Simulation summary

When ScB2AlN4 (space group P-42m) is calculated with SevenNet-l3i5+D3(BJ) (machine-learned potential) (remark: without LO-TO splitting), the top optical phonon is 858 cm-1.
When MnFe2Pt2Ni7 (space group Pmmm) is calculated with PBE, the volume is 12.1 Å³/atom.
When 1T-hafnium diselenide is calculated with LDA (remark: without LO-TO splitting), the top optical phonon is 221 cm-1.
When Ir4In5Ga3 (space group P-43m) is calculated with r²SCAN, the energy of formation is -0.28 eV/atom.